Simulation summary

When In$_2$Rh$_2$Ba (No. 12) is calculated with r2SCAN, the optical absorption per unit volume of a small spherical particle in water between 400 and 700 nm is 19 μm²/μm³ and the optical absorption per unit volume of a small spherical particle in water between 700 and 1350 nm is 5.6 μm²/μm³.